Simulation summary

When Si_As (site 3 of 5) in ordered In0.4Ga0.6As [R3m, #160] (dopant: Si, 20%) is calculated with PBEsol, the lattice constant a is 4.075 Å, the lattice constant c is 51.26 Å, the mean distance from the doped site to its 4 nearest neighbours is 2.545 Å and the change in volume per atom is -1.155 %.

We ran PBE on LiCoO2 [P63mc] and found that its lattice constant a is 2.836 Å, its lattice constant c is 9.508 Å, its density is 4.909 g/cm³, its mean distance to the nearest neighbour is 1.966 Å and its shortest distance between two atoms is 1.930 Å. Experiment gives it a = 2.806, c = 9.52 Å (O2). Experiment gives LiCoO2 (layered rhombohedral, R-3m) a density of 5.05 g/cm³.

When Sb_Se (site 2 of 4) in ordered PtS0.4Se1.6 [P-3m1, #164] (dopant: Sb, 12.5%) is calculated with PBE+D3(BJ), the lattice constant a is 3.747 Å, the lattice constant c is 24.06 Å, the mean distance from the doped site to its 3 nearest neighbours is 2.634 Å and the change in volume per atom is 1.589 %.

We ran PBEsol on rutile MnO2 (remark: not the ground state) and found that its lattice constant a is 4.400 Å, its lattice constant c is 2.845 Å, its density is 5.242 g/cm³, its mean distance to the nearest neighbour is 1.871 Å and its shortest distance between two atoms is 1.871 Å. When MnO2 (P42/mnm) is measured, a = 4.44, c = 2.89 Å (tetragonal) and the density is 5.026 g/cm³ (rutile).

When LiTiO2 [P4/mmm, #123] is calculated with PBE, the lattice constant a is 2.970 Å and the lattice constant c is 3.977 Å.

When S_N in wurtzite BN (substituted fraction x = 1/18) is calculated with r2SCAN, the lattice constant a is 2.580 Å, the lattice constant c is 4.280 Å, the mean distance from the doped site to its 4 nearest neighbours is 1.796 Å and the change in volume per atom is 4.334 %.

When TaMoCN [P3m1] is calculated with PBE, the lattice constant a is 2.934 Å, the lattice constant c is 5.787 Å, the density is 11.66 g/cm³, the mean distance to the nearest neighbour is 2.199 Å and the shortest distance between two atoms is 2.184 Å.

We ran PBE+D3(BJ) on Cd_Hg (1-fold site) in Hg2Ga2Se3Te [P3m1, #156] (dopant: Cd, 25%) and found that its lattice constant a is 3.762 Å, its lattice constant c is 16.88 Å, its mean distance from the doped site to its nearest neighbour is 2.563 Å and its change in volume per atom is -0.173 %.

We ran PBEsol on Cl_O (next to 1 Ta and 2 W) in TaWO4 [Cmmm, #65] (dopant: Cl, 6.25%) (remark: doubtful: the cells may differ in a second way, such as a distortion that only some of them made, so their differences needn't come from the stated change) and found that its lattice constant a is 6.888 Å, its lattice constant b is 7.190 Å, its lattice constant c is 2.875 Å and its change in volume per atom is 4.518 %.

We ran PBEsol on a (110)-oriented slab of RuNiAl2 (thickness ≈ 10 Å) and found that its lattice constant a is 4.201 Å, its lattice constant b is 5.675 Å, its mean distance to the nearest neighbour is 2.487 Å and its height between the outermost atoms is 8.430 Å.

When CdZn5S6 [P3m1] is calculated with PBE, the lattice constant a is 3.899 Å and the lattice constant c is 19.26 Å.

We ran PBEsol on ordered Sn0.125Si0.375Ge0.5 [P3m1, #156] and found that its lattice constant a is 4.009 Å and its lattice constant c is 13.25 Å.

We ran PBEsol on YB6 [Pm-3m] and found that its lattice constant a is 4.075 Å. When it is measured, a = 4.102 Å (CaB6 type, single crystal, X-ray diffraction).

When Si substituting for Sb (next to 3 Ge and 1 Hg) in HgGeSb2 [R3m] (12.5% Si) is calculated with PBEsol, the lattice constant a is 4.333 Å, the lattice constant c is 22.14 Å, the mean distance from the doped site to its 4 nearest neighbours is 2.504 Å and the change in volume per atom is -5.204 %.

When In3Al2P4Sb [P1] is calculated with PBEsol, the lattice constant a is 4.116 Å, the lattice constant b is 5.806 Å and the lattice constant c is 10.96 Å.

When N_O in romarchite (SnO) (substituted fraction x = 1/16) is calculated with PBE+D3(BJ), the lattice constant a is 3.826 Å, the lattice constant c is 4.734 Å, the mean distance from the doped site to its 4 nearest neighbours is 2.180 Å and the change in volume per atom is -1.055 %.

When Ga_Si in tetragonal Pt2Si (substituted fraction x = 1/8) is calculated with PBEsol (remark: doubtful: the cells may differ in a second way, such as a distortion that only some of them made, so their differences needn't come from the stated change), the lattice constant a is 4.045 Å, the lattice constant c is 5.631 Å, the mean distance from the doped site to its 8 nearest neighbours is 2.512 Å and the change in volume per atom is 0.336 %.

We ran r2SCAN on N substituting for C (next to 6 Nb) in TiNbAlC [P-3m1] (25% N) and found that its lattice constant a is 3.055 Å, its lattice constant c is 13.92 Å, its mean distance from the doped site to its 6 nearest neighbours is 2.194 Å and its change in volume per atom is -1.158 %.

We ran PBEsol on Cs2SnBrI5 [I4mm, #107] and found that its lattice constant a is 8.125 Å and its lattice constant c is 11.43 Å.

We ran r2SCAN+rVV10 on Br_S (site 2 of 4) in WMoSe2S2 [P3m1, #156] (substituted fraction x = 1/12) and found that its lattice constant a is 3.244 Å, its lattice constant c is 25.73 Å, its mean distance from the doped site to its 3 nearest neighbours is 2.660 Å and its change in volume per atom is 1.075 %.

We ran PBEsol on C_N (next to 3 Hf and 3 Nb) in HfTaNb2N4 [P3m1, #156] (substituted fraction x = 1/16) and found that its lattice constant a is 2.994 Å, its lattice constant c is 11.00 Å, its mean distance from the doped site to its 6 nearest neighbours is 2.197 Å and its change in volume per atom is 0.355 %.

We ran r2SCAN on Ga_Si (site 3 of 5) in Sn2Si5Ge7 [Cm, #8] (substituted fraction x = 1/15) and found that its lattice constant a is 6.971 Å, its lattice constant b is 4.023 Å, its lattice constant c is 23.39 Å, its mean distance from the doped site to its 4 nearest neighbours is 2.451 Å and its change in volume per atom is 0.108 %.

We ran PBEsol on Sb_Pb in CaPbF4 [R-3m, #166] (-1% biaxial strain in the (0001) plane (cubic {111}), 1 in 4 substituted) and found that its lattice constant a is 3.971 Å, its lattice constant c is 19.90 Å, its mean distance from the doped site to its 8 nearest neighbours is 2.499 Å and its change in volume per atom is 0.259 %.

We ran PBEsol on Ga substituting for Al in NiCuAl [I4mm] (1 in 9) and found that its lattice constant a is 2.906 Å, its lattice constant c is 8.340 Å, its mean distance from the doped site to its 14 nearest neighbours is 2.648 Å and its change in volume per atom is 0.204 %.

When As substituting for C in Si2CGe [P3m1] (1 in 9) is calculated with PBEsol, the lattice constant a is 3.504 Å, the lattice constant c is 5.950 Å, the mean distance from the doped site to its 4 nearest neighbours is 2.452 Å and the change in volume per atom is 4.782 %.

We ran PBE on Nb substituting for Ti in Ti6Ir7Al16 [Fm-3m] (1 in 6) and found that its lattice constant a is 12.15 Å, its mean distance from the doped site to its 16 nearest neighbours is 3.073 Å and its change in volume per atom is -0.029 %.

We ran PBE+D3(BJ) on WMo2ReS8 [Pmm2, #25] and found that its lattice constant a is 3.137 Å, its lattice constant b is 12.07 Å and its lattice constant c is 5.456 Å.

When InGa4AlN6 [P3m1, #156] is calculated with PBEsol, the lattice constant a is 3.223 Å and the lattice constant c is 15.84 Å.

We ran PBE on RbAu [Pm-3m, #221] and found that its lattice constant a is 4.195 Å, its density is 6.355 g/cm³, its mean distance to the nearest neighbour is 3.633 Å and its mean distance from Rb to its 8 nearest neighbours is 3.633 Å. Experimentally, it has a = 4.093 Å (CsCl type) and a density of 6.78 g/cm³ (CsCl type).

We ran PBE on As_Si (next to 1 C) in CSi2 [C2/m, #12] (dopant: As, 4.17%) and found that its lattice constant a is 11.31 Å, its lattice constant b is 3.274 Å, its lattice constant c is 4.871 Å, its mean distance from the doped site to its nearest neighbour is 2.109 Å and its change in volume per atom is 0.985 %.

We ran r2SCAN on ordered Mg0.5Zn0.5O [Cmmm, #65] and found that its lattice constant a is 7.766 Å, its lattice constant b is 7.780 Å, its lattice constant c is 3.269 Å, its density is 4.092 g/cm³, its mean distance to the nearest neighbour is 1.946 Å and its shortest distance between two atoms is 1.936 Å.

We ran r2SCAN on TaNbN [P31m] and found that its lattice constant a is 5.297 Å, its lattice constant c is 4.961 Å, its density is 11.89 g/cm³, its mean distance to the nearest neighbour is 2.152 Å and its mean distance from Nb to its 3 nearest neighbours is 2.166 Å.